Computed values

| Formula | System | Functional | Remark | Result |
|---|---|---|---|---|
| amorphous SiO2 with one OH group to six Si (modelled as Si36O75H6) | reaction Si-OH + HF → Si-F + H2O of one molecule with one Si-OH bond, at one 1.61 Å bond picked as typical, with the attacked Si bonded to 4 O, and the leaving O to 1 H and 1 Si at an angle of 127° to the bond | r2SCAN on r2SCAN+rVV10 geometries | barely checked against measurements; the glass is a bond-switching model; probably about 0.2 eV too low, to judge by coupled cluster on molecules; the highest of 2 saddles | transition-state energy (relative to the free gas and the empty glass) 0.74 eV; activation barrier (from the molecule's lowest state beside the bond) 1.15 eV |
| bare Ru(0001) | reaction [C5H14NSi]* + AlMe3 → Me* + [C5H14NSi]AlMe2* (AlMe3 = trimethylaluminium) at a full inhibitor layer of (dimethylamino)trimethylsilane (bound by SiMe3(NMe2) → SiC5H14N* + ½ H2; 1.9 per nm²), 1.57 nm² cell | rev-vdW-DF2//r2SCAN+rVV10 | not checked against measurements; an unconfirmed saddle | transition-state energy (relative to the separated reactants) 0.78 eV; activation barrier (from the adsorbed state) 1.39 eV |
| hydrogenated amorphous silicon carbonitride (SiCN:H) with 39% H (modelled as Si36N22C28H54) | reaction Si-CH3 + HBr → Si-Br + CH4 of one molecule with one Si-CH3 bond, at one 1.88 Å bond picked for a low transition state, with the attacked Si bonded to 1 N and 3 C, and the leaving C to 3 H and 1 Si at angles of 106°, 112° and 116° to the bond | r2SCAN on r2SCAN+rVV10 geometries | barely checked against measurements; the glass is a bond-switching model; probably about 0.2 eV too low, to judge by coupled cluster on molecules | transition-state energy (relative to the free gas and the empty glass) 0.95 eV; activation barrier (from the molecule's lowest state beside the bond) 0.54 eV |
| Si2N2O with an amorphous structure | reaction Si-O + H2O → Si-OH + H-O of one molecule with one Si-O bond, one site picked for a low-lying TS, d(Si–O) = 1.63 Å, ∠Si–O–Si = 122°, attacked Si bound to 3 O + 1 N, leaving O to 2 Si | r2SCAN on r2SCAN+rVV10 geometries | barely checked against measurements; a learned potential made the glass; probably about 0.2 eV too low, to judge by coupled cluster on molecules; the attacked bond doesn't fully break | transition-state energy (relative to the free gas and the empty glass) 0.29 eV; activation barrier (from the molecule's lowest state beside the bond) 0.71 eV |
| amorphous SiO2 with 4.1 OH per nm² | reaction O-H* + MoCl5 → O-MoCl4* + HCl at a full inhibitor layer of (tert-butyl)(dimethylamino)dimethylsilane (bound by SiMe2(tBu)(NMe2) + H* → SiC6H15* + C2H7N; 2.1 per nm²), less one molecule per cell,, 1.45 nm² cell | HSE06-D3(BJ)//r2SCAN+rVV10 | not checked against measurements; one patch of a glass that a learned potential made; the slab has a lower form | transition-state energy (relative to the separated reactants) 0.06 eV; activation barrier (from the adsorbed state) 0.93 eV; shift of the transition-state energy by the inhibitor (inhibited less uninhibited surface, each at its best site) 0.57 eV; reaction energy (from the separated reactants to the adsorbed products) -0.56 eV; reaction energy (from the separated reactants to the separated products) -0.10 eV |
| amorphous Si3N4 with surface densities of 4.3 NH2 and 4.3 NH per nm² | reaction N-H* + Ru(EtCp)2 → N-Ru(EtCp)* + EtCpH (Ru(EtCp)2 = bis(ethylcyclopentadienyl)ruthenium) at a full inhibitor layer of acetylacetone (enol) (bound by Hacac + NH2* → C5H7O2* + NH3; 3.4 per nm²), slab cell with a surface area of 1.16 nm² | rev-vdW-DF2//r2SCAN+rVV10 | not checked against measurements; from a constrained structure, not a true saddle; its edge-sharing tetrahedra may be unusually reactive; one patch of a glass that a learned potential made; the slab has a lower form | transition-state energy (relative to the separated reactants) 5.78 eV; activation barrier (from the adsorbed state) 6.45 eV; shift of the transition-state energy by the inhibitor (inhibited less uninhibited surface, each at its best site) 4.16 eV |
| InGaZnO4 with an amorphous structure | reaction In-O + H2O → In-OH + H-O of one molecule with one In-O bond, single representative site, r(In–O) = 2.19 Å, 6 O on the attacked In, 4 In on the leaving O, angles to the bond 108°/112°/139° | r2SCAN+rVV10 | barely checked against measurements; a learned potential made the glass; probably about 0.2 eV too low, to judge by coupled cluster on molecules; the search is unsure in glasses with a metal; the attacked bond doesn't fully break | transition-state energy (relative to the free gas and the empty glass) 1.12 eV |
| amorphous Al2O3 with 7.2 OH/nm² | reaction Mo(CO)6 → Mo(CO)5* + CO at a full inhibitor layer of hexafluoroacetylacetone (enol) (bound by Hhfac + OH* → C5HO2F6* + H2O; 2.7 per nm²), less one molecule per cell,, slab cell with a surface area of 1.11 nm² | optB88-vdW//r2SCAN+rVV10 | not checked against measurements; an unconfirmed saddle; one patch of a glass that a learned potential made; the slab has a lower form | transition-state energy (relative to the separated reactants) 1.25 eV; activation barrier (from the adsorbed state) 1.96 eV |
| clean tungsten (110) surface | reaction CH3O3S* + H2O → MeSO3H + OH* at a full inhibitor layer of methanesulfonic acid (bound by MeSO3H → CH3SO3* + ½ H2; 6.1 per nm²), slab cell with a surface area of 1.48 nm² | RPBE//r2SCAN+rVV10 | r2SCAN+rVV10 missed its lab check on layers' densities and losses; a higher saddle may lie on the way; a lower path may exist; the top comes before the co-reactant splits | transition-state energy (relative to the separated reactants) 1.29 eV |
| phosphosilicate glass with one P to eight Si (modelled as Si32P4O74) | reaction P-O + H2O → P-OH + H-O of one molecule with one P-O bond, lowest found in a search over such bonds | rev-vdW-DF2 on r2SCAN+rVV10 geometries | barely checked against measurements; the glass is a bond-switching model; probably about 0.2 eV too low, to judge by coupled cluster on molecules; a higher saddle may lie on the way; the H passes by way of another atom | transition-state energy (relative to the free gas and the empty glass) 0.74 eV |
| hydroxylated monoclinic ZrO2(-111), with 4.5 bridging OH per nm² | reaction O-H* + MoCl5 → O-MoCl4* + HCl at a full inhibitor layer of acetylacetone (enol) (bound by Hacac + OH* → C5H7O2* + H2O; 3.0 per nm²), 1.33 nm² cell | rev-vdW-DF2//r2SCAN+rVV10 | not checked against measurements; an unconfirmed saddle | transition-state energy (relative to the separated reactants) 1.49 eV; shift of the transition-state energy by the inhibitor (inhibited less uninhibited surface, each at its best site) 3.19 eV |
| amorphous TiO2 with 4.1 OH per nm² | reaction Ru(tmm)(CO)3 → Ru(tmm)(CO)2* + CO (Ru(tmm)(CO)3 = tricarbonyl(trimethylenemethane)ruthenium) at a full inhibitor layer of butylphosphonic acid (bound by BuPO3H2 + OH* → PC4H10O3* + H2O; 3.4 per nm²), 1.46 nm² cell | ωB97M-V//r2SCAN+rVV10 | not checked against measurements; one patch of a glass that a learned potential made | transition-state energy (relative to the separated reactants) 1.53 eV; activation barrier (from the adsorbed state) 2.33 eV; reaction energy (from the separated reactants to the adsorbed products) 0.89 eV; reaction energy (from the separated reactants to the separated products) 1.06 eV |
| bare Cu(111) | reaction [C6H6N]* + HfCp(NMe2)3 → NMe2* + [C6H6N]Hf(C5H5)(NMe2)2 (HfCp(NMe2)3 = (cyclopentadienyl)tris(dimethylamido)hafnium) at a full inhibitor layer of aniline (bound by aniline → C6H6N* + ½ H2; 5.4 per nm²), 1.48 nm² cell | optB88-vdW//r2SCAN+rVV10 | not checked against measurements; a surface atom is drawn up, over an unknown barrier; an inhibitor lifts off the surface, over an unknown barrier; from a constrained structure, not a true saddle | transition-state energy (relative to the separated reactants) 1.78 eV; activation barrier (from the adsorbed state) 2.57 eV |
| amorphous HfO2 with 6.7 OH/nm² | reaction Hf(NEtMe)4 → HfC12H32N4(H)* (in which the surface's O-H bond parts, with what it took from the surface in brackets; Hf(NEtMe)4 = tetrakis(ethylmethylamido)hafnium) at a full inhibitor layer of butanethiol (bound by BuSH + OH* → C4H9S* + H2O; 3.3 per nm²), less one molecule per cell,, slab cell with a surface area of 1.19 nm² | optB88-vdW//r2SCAN+rVV10 | not checked against measurements; from a constrained structure, not a true saddle; one patch of a glass that a learned potential made | transition-state energy (relative to the separated reactants) -1.26 eV; activation barrier (from the adsorbed state) 0.24 eV; shift of the transition-state energy by the inhibitor (inhibited less uninhibited surface, each at its best site) 0.47 eV |
| clean TiN(100) surface | reaction [C4H9O3P]H* + Hf(NMe2)4 → [C4H9O3P]Hf(NMe2)3* + HNMe2 (Hf(NMe2)4 = tetrakis(dimethylamido)hafnium) at a full inhibitor layer of butylphosphonic acid (bound by BuPO3H2 → PC4H10O3* + ½ H2; 5.6 per nm²), less one molecule per cell,, slab cell with a surface area of 1.78 nm² | rev-vdW-DF2//r2SCAN+rVV10 | not checked against measurements; an unconfirmed saddle | transition-state energy (relative to the separated reactants) 1.49 eV; activation barrier (from the adsorbed state) 2.00 eV |
| clean molybdenum (110) surface | reaction ZnEt2 → ZnEt* + Et* (ZnEt2 = diethylzinc) at a full inhibitor layer of (dimethylamino)trimethylsilane (bound by SiMe3(NMe2) → SiC5H14N* + ½ H2; 2.0 per nm²), slab cell with a surface area of 1.54 nm² | optB88-vdW//r2SCAN+rVV10 | not checked against measurements; a lower path may exist; from a constrained structure, not a true saddle; the inhibitors move aside, over an unknown barrier; the top may be a constrained point on the way into the layer | transition-state energy (relative to the separated reactants) -0.22 eV; shift of the transition-state energy by the inhibitor (inhibited less uninhibited surface, each at its best site) 1.44 eV |
| H12Si108 model of a-Si:H with 10% H | reaction Si-H + HF → Si-F + H2 of one molecule with one Si-H bond, at one 1.49 Å bond picked as typical, with the attacked Si bonded to 2 H and 2 Si, and the leaving H to 1 Si | r2SCAN+rVV10 | barely checked against measurements; a learned potential made the glass; some cells of the glass have a lower form; probably about 0.2 eV too low, to judge by coupled cluster on molecules | transition-state energy (relative to the free gas and the empty glass) 1.25 eV |
| porous organosilicate glass (SiCOH) with a CH3:Si ratio of 2:3 (Si27C18O45H54 model) | reaction Si-O + HBr → Si-Br + H-O of one molecule with one Si-O bond, one site picked for a low-lying TS, d(Si–O) = 1.64 Å, ∠Si–O–Si = 128°, attacked Si bound to 3 O + 1 C, leaving O to 2 Si | rev-vdW-DF2 on r2SCAN+rVV10 geometries | barely checked against measurements; the glass is a bond-switching model; probably about 0.2 eV too low, to judge by coupled cluster on molecules | transition-state energy (relative to the free gas and the empty glass) 0.71 eV; activation barrier (from the molecule's lowest state beside the bond) 0.99 eV |
| amorphous carbon-doped silicon oxide (SiCOH) with a methyl/Si molar ratio of one third (represented by Si30C10O55H30) | reaction Si-CH3 + NH3 → Si-NH2 + CH4 of one molecule with one Si-CH3 bond, attack at the Si of one SiO3C1 unit, 1.83 Å bond taken as typical, leaving C attached to 3 H and 1 Si at 109°, 111° and 112° to this bond | r2SCAN on r2SCAN+rVV10 geometries | barely checked against measurements; the glass is a bond-switching model; probably about 0.2 eV too low, to judge by coupled cluster on molecules | transition-state energy (relative to the free gas and the empty glass) 2.39 eV; activation barrier (from the molecule's lowest state beside the bond) 2.62 eV |
| amorphous Ta2O5 with 4.7 OH/nm² | reaction [C2H3O2]* + MoO2Cl2 → Cl* + [C2H3O2]MoO2Cl* at a full inhibitor layer of acetic acid (bound by AcOH + OH* → C2H3O2* + H2O; 3.9 per nm²), less one molecule per cell,, slab cell with a surface area of 1.27 nm² | r2SCAN+rVV10 | not checked against measurements; one patch of a glass that a learned potential made; the slab has a lower form | transition-state energy (relative to the separated reactants) -1.09 eV; activation barrier (from the adsorbed state) 0.74 eV |
| amorphous Si40O40N18C10H14 cell representing SiOCN with 11 at.% H | reaction Si-O + NH3 → Si-NH2 + H-O of one molecule with one Si-O bond, at one 1.68 Å bond picked for a low transition state, with the attacked Si bonded to 2 O, 1 N and 1 C, and the leaving O to 2 Si at an angle of 153° to the bond | r2SCAN+rVV10 | barely checked against measurements; the glass is a bond-switching model; probably about 0.2 eV too low, to judge by coupled cluster on molecules; the highest of 2 saddles | transition-state energy (relative to the free gas and the empty glass) 0.49 eV |
| MgSiO3 with an amorphous structure | reaction Si-O + NH3 → Si-NH2 + H-O of one molecule with one Si-O bond, one representative 1.62 Å bond forming angles of 80°, 128° and 139° at O, with 4 O ligands on the attacked Si and 1 Si and 3 Mg on the leaving O | rev-vdW-DF2 on r2SCAN+rVV10 geometries | barely checked against measurements; a learned potential made the glass; other bonds change too; probably about 0.2 eV too low, to judge by coupled cluster on molecules; the search is unsure in glasses with a metal; the highest of 3 saddles; counted from a lower form of the glass | transition-state energy (relative to the free gas and the empty glass) 2.66 eV |
| clean Si(111)-2×2 with adatoms | reaction NH3(g) → NH2* + H* (dissociative adsorption; NH2 goes to the Si adatom and H to the Si rest atom) at an adatom and the nearest rest atom (bare Si and bare Si), lateral cell size 1.54 nm² | rev-vdW-DF2//r2SCAN+rVV10 | r2SCAN+rVV10 missed its lab check on barriers; a spin crossing wasn't calculated | transition-state energy (relative to the separated reactants) -0.27 eV; reverse barrier 1.59 eV |
| bare TiSi2(001) in the C54 phase | reaction HfCpCl3 → HfCl3* + C5H5* (HfCpCl3 = trichloro(cyclopentadienyl)hafnium), slab cell with a surface area of 1.57 nm² | optB88-vdW//r2SCAN+rVV10 | r2SCAN+rVV10 missed its lab check on barriers; a higher saddle may lie on the way; other bonds change too; the slab has a lower form | transition-state energy (relative to the separated reactants) -2.40 eV |
| model ruthenium native oxide, disordered RuO2 on Ru(0001), OH density 3.8 per nm² | reaction Ru(tmm)(CO)3 → Ru(tmm)(CO)2* + CO (Ru(tmm)(CO)3 = tricarbonyl(trimethylenemethane)ruthenium), slab cell with a surface area of 1.57 nm² | rev-vdW-DF2//r2SCAN+rVV10 | r2SCAN+rVV10 missed its lab check on barriers; its electronic state is in doubt; one patch of a glass that a learned potential made; other bonds change too | transition-state energy (relative to the separated reactants) 0.59 eV |